compound  space group  theory  density of states within about 0.2 eV of the Fermi energy [states/eV per atom]  spin polarization near the Fermi level [%]  max. atomic spin moment m$_{s}$ [μ_B]
CrFeI$_{4}$  Cm, no. 8  vdW-DF2  0.891  -49.94  4.061